NiAs-type ScTe: theory against experiment

Lattice constant c
- calculated, DFT-r2SCAN: 6.884 Å
- calculated, DFT-PBE: 6.998 Å
- calculated, DFT-PBEsol: 6.939 Å
- expt.: 6.749 Å (NiAs type)
- expt.: 6.748 Å (NiAs type, 298 K)
- expt.: 6.735 Å (NiAs type)

Density
- calculated, r2SCAN+D4: 5.65 g/cm³
- calculated, DFT-r2SCAN: 5.58 g/cm³
- calculated, vdW-DF3-opt2: 5.72 g/cm³
- calculated, DFT-PBEsol: 5.84 g/cm³
- calculated, DFT-PBE: 5.57 g/cm³
- calculated, r2SCAN+rVV10: 5.66 g/cm³
- expt.: 5.65 g/cm³ (hexagonal, 298 K)

Lattice constant a
- calculated, DFT-r2SCAN: 4.157 Å
- calculated, DFT-PBE: 4.122 Å
- calculated, DFT-PBEsol: 4.042 Å
- expt.: 4.122 Å (NiAs type)
- expt.: 4.12 Å (NiAs type, 298 K)
- expt.: 4.13 Å (NiAs type)